Computed values

1. tetragonal BaTa2P2 in I4/mmm, no. 139: PBEsol ρλ figure of merit for c-axis transport 29.56 10⁻¹⁶ Ω m²
2. PtPdNi2Si2 in P4mm, +0.8% uniaxial strain along [001]: PBEsol ρλ figure of merit for c-axis transport 35.58 10⁻¹⁶ Ω m², strain energy 0.692 meV/atom, uniaxial stress (tension positive) 2.096 GPa
3. tetragonal HfSb2 in P4/nmm, no. 129: PBEsol ρλ figure of merit for c-axis transport 45.38 10⁻¹⁶ Ω m²
4. tetragonal CaZn2Al2 in I4/mmm, no. 139: r2SCAN ρλ figure of merit for c-axis transport 12.62 10⁻¹⁶ Ω m²
5. cubic NbO in Pm-3m, no. 221, uniaxial strain ∥ [111]: -0.5%: r2SCAN ρλ figure of merit for c-axis transport 11.08 10⁻¹⁶ Ω m², strain energy 0.308 meV/atom, uniaxial stress (tension positive) -1.577 GPa
6. tetragonal MgTi2Zr in P4mm, no. 99: r2SCAN ρλ figure of merit for c-axis transport 25.11 10⁻¹⁶ Ω m²
7. hexagonal SrIr5 in P6/mmm, no. 191: PBEsol ρλ figure of merit for c-axis transport 5.122 10⁻¹⁶ Ω m², Poisson's ratio (Voigt–Reuss–Hill average) 0.343, longitudinal wave speed cL in a polycrystal 4.458 km/s, aggregate shear-wave velocity VS 2.180 km/s, θD from elastic constants 280.8 K
8. hexagonal SrMgGa4 in P-6m2, no. 187: PBEsol ρλ figure of merit for c-axis transport 33.84 10⁻¹⁶ Ω m²
9. tetragonal Ca2Rh in I4/mcm, no. 140: r2SCAN ρλ figure of merit for c-axis transport 12.32 10⁻¹⁶ Ω m²
10. trigonal Co2AlSi2 in P-3m1, no. 164: r2SCAN ρλ figure of merit for c-axis transport 20.76 10⁻¹⁶ Ω m²
11. trigonal SrAlZn2Si2 in P-3m1, no. 164: r2SCAN ρλ figure of merit for c-axis transport 39.55 10⁻¹⁶ Ω m²
12. tetragonal Au5In in P4/mmm, no. 123: r2SCAN ρλ figure of merit for c-axis transport 10.84 10⁻¹⁶ Ω m²
13. CaTiCu2Ge in I-4m2: r2SCAN ρλ figure of merit for c-axis transport 81.75 10⁻¹⁶ Ω m²
14. BaCaCu in P4/nmm, on the lattice of BaCaZn: r2SCAN ρλ figure of merit for c-axis transport 23.13 10⁻¹⁶ Ω m²
15. Ca2Ag in I4/mcm: r2SCAN ρλ figure of merit for c-axis transport 13.88 10⁻¹⁶ Ω m²
16. hexagonal NbPtGe in P6_3mc, no. 186, lattice parameters set to ZrPtGe values: PBEsol ρλ figure of merit for c-axis transport 8.963 10⁻¹⁶ Ω m²
17. Ni3GaSi2 in P6/mmm: r2SCAN ρλ figure of merit for c-axis transport 8.026 10⁻¹⁶ Ω m²
18. YAlGa in P-6m2, on the lattice of YAlSi: PBEsol (remark: doubtful) ρλ figure of merit for c-axis transport 15.83 10⁻¹⁶ Ω m²
19. TaHfW3 in I4mm: PBEsol ρλ figure of merit for c-axis transport 11.81 10⁻¹⁶ Ω m², Poisson's ratio (Voigt–Reuss–Hill average) 0.332, longitudinal wave speed cL in a polycrystal 4.411 km/s, aggregate shear-wave velocity VS 2.211 km/s, θD from elastic constants 287.9 K
20. BaPd2Si in R-3m, on the lattice of BaPd2Ga: r2SCAN ρλ figure of merit for c-axis transport 133.7 10⁻¹⁶ Ω m²
21. tetragonal Sr2NaLaIr in P4/mmm, no. 123, lattice parameters set to Sr2CaLaIr values: r2SCAN ρλ figure of merit for c-axis transport 30.10 10⁻¹⁶ Ω m²
22. tetragonal YZrNb2Ge2 in P4mm, no. 99: r2SCAN ρλ figure of merit for c-axis transport 19.91 10⁻¹⁶ Ω m²
23. tetragonal BaSn2Ge2 in I4/mmm, no. 139: r2SCAN ρλ figure of merit for c-axis transport 29.37 10⁻¹⁶ Ω m²
24. tetragonal Lu2SbO2 in I4/mmm, no. 139, lattice parameters set to La2SbO2 values: r2SCAN ρλ figure of merit for c-axis transport 28690 10⁻¹⁶ Ω m²
25. CuRh2Pt in I4/mmm: r2SCAN ρλ figure of merit for c-axis transport 15.80 10⁻¹⁶ Ω m²
26. Ti2Ru in I4/mmm: PBEsol ρλ figure of merit for c-axis transport 17.87 10⁻¹⁶ Ω m², total-energy difference E − E_P4/mmm -15.19 meV/atom
27. TaZnAl in P4/nmm: r2SCAN ρλ figure of merit for c-axis transport 24.25 10⁻¹⁶ Ω m²
28. tetragonal CaTaIr2Al in I-4m2, no. 119, lattice parameters set to CaZrIr2Al values: r2SCAN ρλ figure of merit for c-axis transport 13.44 10⁻¹⁶ Ω m²
29. rutile WO2 in P42/mnm: r2SCAN ρλ figure of merit for c-axis transport 13.70 10⁻¹⁶ Ω m²
30. tetragonal LaRu2SiP in I4mm, no. 107: PBEsol ρλ figure of merit for c-axis transport 9.095 10⁻¹⁶ Ω m²
31. tetragonal KIn4 in I4/mmm, no. 139: r2SCAN ρλ figure of merit for c-axis transport 68.23 10⁻¹⁶ Ω m²
32. CaAg3Si2 in P6/mmm, on the lattice of CaAg3Ga2: PBEsol ρλ figure of merit for c-axis transport 13.85 10⁻¹⁶ Ω m²